Within PBEsol, monoclinic In-Sn-Pb compound In8SnPb (space group C2/m) (-2.4% biaxial strain parallel to (010)) (remark: without LO-TO splitting) is found to have a highest Γ-point phonon frequency of 116 cm⁻¹.